## NaLiSeO4 (I-4), N substituting for O, 25% N
hybrid DFT (HSE06) results
lattice constant a: 5.275 Å
lattice constant c: 7.997 Å
mean distance from the doped site to its nearest neighbour: 1.738 Å
change in volume per atom: 5.508 %

## trigonal Sn2CaTe3 (P-3m1), (11-20) surface plane, 4.5-Å-thick slab
hybrid DFT (HSE06) results
mean distance to the nearest neighbour: 2.938 Å
distance between the film's outermost nuclei: 2.357 Å
shortest distance between two atoms: 2.906 Å

## tetragonal MnBaPF (P4/nmm)
DFT-PBEsol results
density of states within about 0.2 eV of the Fermi level: 0.600 states/eV per atom
spin polarisation near the Fermi level: -73.58 %
largest spin moment on one atom: 1.252 μB

## tetragonal Sn3GaZn4Sr2 (P-4m2), neutral missing Sr atom, 30-atom cell, μi = μi(pure element)
PET-OMat-S (machine-learned potential) results
formation energy: 2.54 eV

## cubic GaRbFr2F6 (Fm-3m)
hybrid DFT (HSE06) results
computed widest gap near the Fermi level: 7.896 eV
computed gap between filled and empty levels: 7.896 eV

## D022 Pd3Nb (I4/mmm), Li at the Pd position (site 1 of 2), 3.7% Li-doped
HSE12s results
density of states within about 0.4 eV of the Fermi level: 0.383 states/eV per atom

## tetragonal Pd4La2As3Te (P-4m2), neutral As antisite on the Pd site (site 3 of 3), 30-atom supercell
HISS results
density of states within about 0.4 eV of the Fermi level: 0.334 states/eV per atom

## orthorhombic CoNbAs (Pnma), (0 1 0) surface plane, 5.6-Å-thick slab
DFT (r2SCAN) results
work function: 4.41 eV

## orthorhombic GaInBSb3 (Imm2), (1 0 0) surface plane, 4.1-Å-thick slab
DFT (r2SCAN) results
computed band gap: 0.52 eV

## orthorhombic MgCa2O3 (Immm), (0 0 1) surface plane, 14.6-Å-thick slab
hybrid DFT (HSE06) results
ionization potential: 4.10 eV

## trigonal TlScGeCl6 (P312), (11-20) surface plane, 10.0-Å-thick slab
hybrid DFT (HSE06) results
surface energy: 0.13 J/m²

## orthorhombic AuRh2La2 (Cmmm)
DFT (r2SCAN) results
formation energy: -0.80 eV per atom